crystal	space group	system	functional	result
BIBO (BiBO)	-	-	r²SCAN	energy of formation -2.29 eV per atom
Ca₂RhAg	No. 225	-	r²SCAN	net moment 0.00 μB per atom
CaGa₂As₂	No. 166	temperature: 300, grain: 50	Boltzmann equation in PET-MAD, on a structure that the potential relaxed and DFT didn't	mean lattice thermal conductivity at 300 K by the Boltzmann equation in a learned potential 7.27 W/(m K); lattice thermal conductivity in its best direction at 300 K by the Boltzmann equation in a learned potential 7.57 W/(m K); lattice thermal conductivity in its worst direction at 300 K by the Boltzmann equation in a learned potential 6.68 W/(m K); ratio of the best direction's lattice thermal conductivity to the worst's at 300 K by the Boltzmann equation in a learned potential 1.13; mean lattice thermal conductivity with one isotope of each element at 300 K by the Boltzmann equation in a learned potential 7.34 W/(m K); mean width of the phonons, as a share of their frequency, at 300 K by the Boltzmann equation in a learned potential 1.1 %
YHg₃	No. 194	-	r²SCAN	plasma energy in r2SCAN 5.18 eV; resistivity at 300 K of a square wire 8 nm wide in r2SCAN 41.6 μΩ cm; phonon-limited resistivity at 77 K by Ziman's formula in r2SCAN 6.07 μΩ cm; rise of the phonon-limited resistivity with temperature at 300 K in r2SCAN 0.34 % per K; Drude lifetime of the electrons at 300 K in r2SCAN 6.8 fs; ratio of the highest to the lowest resistivity by direction in r2SCAN 1.03
ThSiTe	No. 139	-	r2SCAN+rVV10	calculated band gap 0.00 eV
KTlO	No. 12	-	vdW-DF3-opt2	net moment 0.00 μB per atom
BiTiSbO₆	No. 163	-	DD-r2SCANH with spin-orbit coupling	excess of the least direct gap over the band gap by DD-r2SCANH 0.00 eV
ZnBeS₂	No. 122	-	r²SCAN	density 3.42 g/cm³; energy above competing phases 12 meV/atom; cohesive energy 3.88 eV/atom